First-principles data

monoclinic Bi4O5Br2 (P2_1) was studied in DFT-r2SCAN, where its B/G equals 1.64, its compressional wave velocity equals 2.88 km s⁻¹, its speed of sound (transverse waves) equals 1.67 km s⁻¹, its Debye-averaged speed of sound equals 1.85 km s⁻¹, its Debye temperature (Θ_D) equals 202 K and its κ_min equals 0.46 W/m-K.

Within DFT-r2SCAN, MgCu6Al2 (C2/c) is found to have an average Bader volume per Mg atom of 5.4 Å³, an average Bader volume per Cu atom of 15.8 Å³ and an average Bader volume per Al atom of 7.7 Å³.

monoclinic CuNb2Te4 (Pm) was studied in DFT-r2SCAN, where its wavelength of the reflectance dip equals 720 nm and its dip reflectance equals 34 %.

monoclinic MgTiSiO5 (Cc) was studied in r²SCAN shifted to the HSE06 gap, where its long-wavelength index of refraction equals 1.90, its high-frequency dielectric constant equals 3.59, its index of refraction n for 589 nm light equals 1.94, its long-wavelength refractive-index anisotropy equals 0.109, its 589 nm birefringence equals 0.130 and its Abbe number (ν_d) equals 27.

Within DFT-r2SCAN, trigonal CaCuMgF6 (P-31c) is found to have a magnetic moment at the Cu site of 0.79 μB.

Within r²SCAN+rVV10, C24H28B2CaN16O2 (P-1) is found to have a hydrostatic pressure coefficient of the energy gap of -147 meV/GPa, a calculated ∂E_g/∂(ln V) of 1.90 eV, a calculated direct band gap deformation potential ∂E_g,dir/∂ln V of 1.37 eV and a modulus of hydrostatic compression of 12.9 GPa.

tetragonal Sr5Cu3 (I4/mcm) was studied in DFT-r2SCAN, where its 400–700 nm absorption cross section per volume of a sphere in water in the small-particle limit equals 44 μm²/μm³ and its 700–1350 nm absorption cross section per volume of a sphere in water in the small-particle limit equals 6.0 μm²/μm³.

C15H18N2O4S (P-1) was studied in r²SCAN+rVV10, where its atomic volume equals 9.0 Å3/atom.

Within DFT-r2SCAN, monoclinic Tl2Cu2NpS4 (C2/m) is found to have a magnetic moment at the Cu site of -0.04 μB and a magnetic moment at the Np site of 3.00 μB.

orthorhombic Sr4Au3Zn (Pmm2) was studied in DFT-r2SCAN, where its ε″ (interband, 0.5 eV) equals 57, its ε″ (interband, 0.75 eV) equals 45, its ε″ (interband, 1 eV) equals 29, its ε″ (interband, 1.25 eV) equals 19, its ε″ (interband, 1.5 eV) equals 13 and its ε″ (interband, 2 eV) equals 5.9.

Within DFT-r2SCAN, tetragonal Hf2Pt9Ge (P4/mmm) is found to have a ħω_p (intraband, unscreened) of 1.80 eV, a minimum Drude plasma frequency over polarization directions of 1.47 eV, a lowest plasmon frequency of 23.52 eV, a solar absorptance of an opaque sample of 43 %, a visible light transmittance of a 10 nm film of 13 % and a hyperbolic bandwidth of 0.00 eV.

Within r²SCAN+rVV10 shifted to the HSE06 gap, CmSeI (Pmmn) is found to have a long-wavelength index of refraction of 2.34, a high-frequency dielectric constant of 5.46, an index of refraction n for 589 nm light of 2.50, a long-wavelength refractive-index anisotropy of 0.121, a 589 nm birefringence of 0.184 and an Abbe number (ν_d) of 9.9.

Within DFT-r2SCAN, orthorhombic Na4VO4(OH) (Pnma) is found to have an E_hull of 0.0 meV atom⁻¹, a cohesive energy of 4.42 eV atom⁻¹ and a D_calc of 2.73 g cm⁻³.

monoclinic CaNbF7 (P2_1/m) was studied in DFT-r2SCAN, where its calcium electric field gradient (V_zz) equals -0.91 ×10²¹ V/m², its η of the EFG at Ca equals 0.29, its absolute value of eQV_zz/h at the calcium nucleus equals 0.895 MHz, its position of the highest-frequency peak in the calcium NQR spectrum equals 0.190 MHz, its niobium electric field gradient (V_zz) equals -3.36 ×10²¹ V/m² and its η of the EFG at Nb equals 0.18.

Within r²SCAN+U+rVV10, Tl2MnIn2Cl6 (C2/m) is found to have a maximum spin moment within an atomic sphere of 4.50 μB.

hexagonal CsSnBi (P6_3mc) was studied in r²SCAN+rVV10, where its n-type DOS effective mass equals 0.46 mₑ, its effective density of states in the conduction band at 300 K equals 7.9e+18 cm^-3, its energy distance from the lowest conduction band to the next equals 0.25 eV, its effective mass of holes equals 0.19 mₑ, its m*_DOS,h equals 0.65 mₑ and its effective DOS N_v (T = 300 K) equals 1.3e+19 cm^-3.

Within DFT-r2SCAN, cubic NbCo5 (F-43m) (remark: metallic, and in good metals electrons carry most of the heat) is found to have a B/G of 3.11, a compressional wave velocity of 5.73 km s⁻¹, a speed of sound (transverse waves) of 2.72 km s⁻¹, a Debye-averaged speed of sound of 3.06 km s⁻¹, a Debye temperature (Θ_D) of 398 K and a κ_min of 1.2 W/m-K.

Within DFT-r2SCAN, orthorhombic CoBe2 (Cmcm) is found to have a 400–700 nm absorption cross section per volume of a sphere in water in the small-particle limit of 14 μm²/μm³ and a 700–1350 nm absorption cross section per volume of a sphere in water in the small-particle limit of 6.4 μm²/μm³.

Within DFT-r2SCAN, CsCu3TiS4 (P21/m) is found to have a S 3p orbital occupancy per atom of 4.9 and a normalized first moment of the occupied S 3p projected density of states about the VBM of -3.46 eV.

monoclinic K2PuSnBr8 (P2/m) was studied in r²SCAN+rVV10, where its E_hull equals 115 meV atom⁻¹, its cohesive energy equals 3.23 eV atom⁻¹, its D_calc equals 4.11 g cm⁻³ and its formation energy E_f calculated with spin–orbit coupling (SOC) equals -1.490 eV atom⁻¹.

Within DFT-r2SCAN, Rb3TeF (Pm-3m) is found to have an E_g (r2SCAN, no SOC) of 2.91 eV.

Within DFT-r2SCAN, tetragonal MgRuSbO6 (P4_2nm) is found to have a m* of holes parallel to the (001) plane of 4.9 mₑ and a hole effective mass along the c axis of 5.8 mₑ.

Within DFT-r2SCAN, Hf2PdSb3 (P-4m2) is found to have an ε″ (interband, 3 eV) of 13 and an ε″ (interband, 5 eV) of 13.

Within r²SCAN with spin–orbit coupling, monoclinic CsYBeF6 (P2_1/m) is found to have a VB spin splitting of 0.00 meV, a VB spin-splitting coefficient α of 0.00 eV Å, a SOC-induced conduction-band spin splitting of 0.00 meV and a linear spin-splitting coefficient of the conduction band of 0.00 eV Å.